Computed values

Heusler LiPd2Si, spin-orbit: if heavy / anisotropic Eliashberg theory in r2SCAN / anisotropic Eliashberg Tc with the r2SCAN functional (incl. SOC correction, if any): 1.2 K
TaNiGa (Pnma, No. 62) / DFT (r2SCAN) / ΔH_f: -0.35 eV per atom
BeP2 (beryllium diphosphide) (C2221, No. 20) / DFT (r2SCAN) / ΔH_f: -0.33 eV per atom
Ca3Bi2Sc3Se4 (01-13) (P-3m1, No. 164) / r2SCAN+rVV10 / specific surface energy: 0.72 J/m²